Simulation summary

LDA run on ordered Hf₀.₅Zr₀.₅S₂ (space group C2/m, #12), freestanding sheet, 3 layers thick finished: conduction band minimum below the vacuum level = 5.62 eV
LDA run on BiSb₅Se₃Te₆ (space group Cm, #8), freestanding sheet, 2 layers thick finished: conduction band minimum below the vacuum level = 4.79 eV
LDA run on ordered ZnS₀.₅Te₀.₅ (112̄0) surface (space group P3m1, #156), 6.1-Å-thick slab finished: conduction band minimum below the vacuum level = 3.64 eV
r2SCAN run on LaLuO3 (space group P21/m), (100) surface, 11.9 Å film finished: conduction band minimum below the vacuum level = 1.69 eV
HSE06@PBE run on silicon-I (111) surface, film thickness: 6.3 Å, termination: H finished: conduction band minimum below the vacuum level = 3.20 eV
r2SCAN run on rock-salt strontium oxide (110) surface, 7.2-Å-thick slab finished: conduction band minimum below the vacuum level = 0.95 eV [experiment: SrO (Fm-3m): electron affinity 1 eV]
HSE06@PBE run on ordered Ge₀.₅Si₀.₅O₂ (100) surface (space group Cmmm, #65), 12.1-Å-thick slab finished: conduction band minimum below the vacuum level = 4.65 eV
PBE run on Cs₂TlFeF₆ (110) surface (space group Fm3̄m, #225), 13.3-Å-thick slab finished: conduction band minimum below the vacuum level = 4.23 eV
vdW-DF-C09 run on ferroelectric lithium tantalate (112̄0) surface, 5.1-Å-thick slab finished: conduction band minimum below the vacuum level = 2.45 eV
SCAN run on CdBr2, sheet finished: conduction band minimum below the vacuum level = 3.75 eV
LAK run on MnBi₂Te₄, freestanding sheet finished: conduction band minimum below the vacuum level = 3.83 eV
PBE run on lithium hexafluorotitanate (001) surface (space group P4₂/mnm, #136), 9.1-Å-thick slab finished: conduction band minimum below the vacuum level = 3.85 eV